a rearranged form of fluorinated rutile TiO2(110), with terminal F and bridging F, after adsorbing 5.2 HF per nm², 1.15 nm² cell; r2SCAN+rVV10 (remark: a rebuilt layer, which a real surface needn't reach; sensitive to the slab's thickness); vacuum level offset between the modified and unmodified surfaces (modified minus unmodified), referenced to the bulk-like region of the slab -0.03 eV